{"compound": "monoclinic zirconium(IV) iodide", "space_group": "P2/c", "system": "at p = 6 GPa", "method": "r2SCAN+D3(BJ)", "a-axis length [Å]": 6.704, "lattice parameter b [Å]": 7.746, "cell parameter along the c axis [Å]": 6.669, "ρ_calc [g cm⁻³]": 6.077, "avg. NN distance rNN [Å]": 2.737, "average distance from the I site to its first coordination shell [Å]": 2.813, "experiment": "ZrI4 (cubic, Pa-3) at ambient pressure: density 4.85 g/cm³ (298 K)"}
{"compound": "orthorhombic RbYOS", "space_group": "Pmm2", "method": "DFT-r2SCAN", "formation energy per atom [eV per atom]": -2.29}
{"compound": "monoclinic Sc2GeSiO7", "space_group": "Cm", "system": "biaxial ε∥ = +2.4%, (010) plane", "method": "DFT-PBE", "conduction-band effective mass [m_e]": 2.62}
{"compound": "Bi2SbS3", "space_group": "P-3m1", "system": "at 1.5 GPa", "method": "DFT-PBE", "atomic volume [Å³ per atom]": 24.4}
{"compound": "CdCu3SnSiO8", "space_group": "R3m", "method": "DFT-PBEsol", "C44 [GPa]": 39.30, "largest local magnetic moment (spin contribution) [μB]": 0.601, "VRH Poisson's ratio": 0.397, "vL (polycrystal) [km/s]": 5.482, "polycrystalline transverse sound velocity [km/s]": 2.268, "elastic-constant Debye temperature TD [K]": 341.5}
{"compound": "rhombohedral SnSb2Se2Te2", "space_group": "R-3m", "system": "biaxial ε∥ = -0.8%, (0001) plane", "method": "DFT-PBEsol", "atomic volume [Å³ per atom]": 27.6}
{"compound": "hexagonal intermetallic Na2Pt", "space_group": "P63/mmc", "method": "DFT (LDA)", "atomic volume [Å³ per atom]": 19.1}
{"compound": "hexagonal W6AlSiC4", "space_group": "P-6m2", "method": "PET-MAD-S 1.6 (machine-learned potential)", "shear modulus (VRH average) [GPa]": 114.3, "Hill Young's modulus EH [GPa]": 298.7, "C11 [GPa]": 369.1, "C12 [GPa]": 156.9, "C13 [GPa]": 217.1, "C33 [GPa]": 417.8}
{"compound": "rhombohedral ordered AlP0.5As0.5", "space_group": "R3m", "system": "-1.5% [0001] uniaxial strain", "method": "PET-MAD-S 1.6+D3(BJ) (machine-learned potential)", "atomic volume [Å³ per atom]": 21.2}
{"compound": "LiBiSn2O6", "space_group": "R3", "method": "SevenNet-0 (machine-learned potential)", "wavenumber of the lowest-lying optical phonon at the Brillouin zone centre (negative if imaginary) [1/cm]": 116.1}
{"compound": "tetragonal intermetallic Mn3Sn", "space_group": "I4/mmm", "system": "biaxial ε∥ = +2.4%, (001) plane", "method": "DFT-PBE", "magnetization M [Bohr magnetons per atom]": 0.23}
{"compound": "cubic strontium aluminum bismuth oxide (Sr2AlBiO6)", "space_group": "Fm-3m", "system": "at the lattice parameters of Sr2FeBiO6", "method": "DFT-PBEsol", "theoretical band gap [eV]": 0.00}
{"compound": "rhombohedral thallium bismuth diselenide", "space_group": "R-3m", "system": "at p = 3 GPa", "method": "DFT-HSE06", "theoretical smallest direct gap [eV]": 0.319}
{"compound": "tetragonal zirconium chromium nitride (Zr4CrN5)", "space_group": "I4/m", "method": "SevenNet-l3i5 (machine-learned potential)", "shear modulus (VRH average) [GPa]": 92.18, "Hill Young's modulus EH [GPa]": 241.5, "C11 [GPa]": 329.4, "C12 [GPa]": 152.2, "C13 [GPa]": 128.7, "C33 [GPa]": 435.2}
{"compound": "InGaS2", "system": "sheet, on the lattice of InGaSe2", "method": "rSCAN", "theoretical band gap [eV]": 1.62}
{"compound": "hexagonal zirconium monoarsenide", "space_group": "P63/mmc", "system": "NiAs-type before relaxation", "method": "DFT-PBE", "formation energy per atom [eV per atom]": -1.10}
{"compound": "tetragonal cadmium tin oxide (CdSnO2)", "space_group": "P4mm", "method": "r2SCAN+rVV10", "remark": "doubtful: it includes the strain energy of another functional's geometry", "formation energy per atom [eV per atom]": -1.16}
{"compound": "monoclinic Si6C5Ge", "space_group": "Cm", "system": "biaxial ε∥ = +0.5%, (001) plane", "method": "DFT-PBE", "longest center-to-vertex distance in the C coordination polyhedron [Å]": 2.033, "out-of-plane strain normal to (001) [%]": -0.142}
{"compound": "tetragonal intermetallic FePt3", "space_group": "P4/mmm", "system": "at p = 6 GPa", "method": "DFT-r2SCAN", "magnetization M [Bohr magnetons per atom]": 0.00, "experiment": "FePt3 (disordered, Fm-3m) at ambient pressure: saturation moment per atom 1 μB (disordered by plastic deformation, 24.9 at.% Fe)"}
{"compound": "Fe2InO4", "space_group": "R-3m", "system": "-3% biaxial strain in the (0001) plane", "method": "PET-OMat-S (machine-learned potential)", "E_strain [meV per atom]": 19.07, "average of the two in-plane principal stresses (tension taken as positive) [GPa]": -8.385}
{"compound": "monoclinic ordered Ba0.5Sr0.5TiO3", "space_group": "Cm", "method": "optB86b-vdW", "remark": "doubtful", "hole effective mass (harmonic mean over directions) [m_e]": 1.222}
{"compound": "MgGeO2", "space_group": "C2/m", "method": "DFT-PBE", "a-axis length [Å]": 4.358, "lattice parameter b [Å]": 4.255, "cell parameter along the c axis [Å]": 10.94, "ρ_calc [g cm⁻³]": 4.224, "avg. NN distance rNN [Å]": 2.048, "conventional unit cell angle β [deg]": 91.77}
{"compound": "monoclinic vanadium titanium silicide (VTiSi2)", "space_group": "P21/m", "method": "DFT-PBEsol", "near-Fermi-level density of states (DOS, window half-width ≈ 0.2 eV) [states/eV per atom]": 0.682}
{"compound": "orthorhombic PtNi2GeSi2", "space_group": "Pmm2", "system": "at p = 16 GPa", "method": "PET-OMat-S (machine-learned potential)", "atomic volume [Å³ per atom]": 12.3}
{"compound": "β-indium sesquiselenide", "system": "at the lattice parameters of Sb2Se3", "method": "PBE+D3(BJ)", "avg. NN distance rNN [Å]": 2.739, "⟨d⟩ from the In site to its 6 NNs [Å]": 2.828}
{"compound": "Ga2Al2NP3", "space_group": "Pm", "method": "PBEsol+D3", "remark": "doubtful: it includes the strain energy of another functional's geometry", "energy relative to the C2 ordering [meV per atom]": 1.188}
{"compound": "trigonal Sn2ZnSeTe2", "space_group": "P-3m1", "method": "PET-OMAD-S (machine-learned potential)", "bulk modulus B0 [GPa]": 52}
{"compound": "monoclinic lanthanum copper aluminum oxide (LaCu2AlO4)", "space_group": "C2/m", "system": "at p = 10 GPa", "method": "DFT-PBEsol", "a-axis length [Å]": 11.21, "lattice parameter b [Å]": 3.124, "cell parameter along the c axis [Å]": 5.831, "ρ_calc [g cm⁻³]": 5.851, "avg. NN distance rNN [Å]": 1.863, "shortest bond length from Al to its first coordination sphere [Å]": 1.843}
{"compound": "orthorhombic hafnium zirconium oxide (Hf2ZrO6)", "space_group": "Immm", "method": "SevenNet-0 (machine-learned potential)", "wavenumber of the lowest-lying optical phonon at the Brillouin zone centre (negative if imaginary) [1/cm]": 85.73}
{"compound": "orthorhombic Ga2Al2PN3", "space_group": "Amm2", "system": "Ama2-ordered", "method": "DFT-PBE", "formation energy per atom [eV per atom]": -0.57}
{"compound": "trigonal Si3Ge2Sn", "space_group": "P3m1", "system": "biaxial ε∥ = +0.5%, (0001) plane", "method": "B3LYP", "theoretical smallest direct gap [eV]": 1.377}
{"compound": "hexagonal ordered CdS0.5Te0.5", "space_group": "P63mc", "method": "PET-OMat-S (machine-learned potential)", "remark": "without LO-TO splitting", "maximum zone-center phonon frequency (no LO-TO splitting) [1/cm]": 269}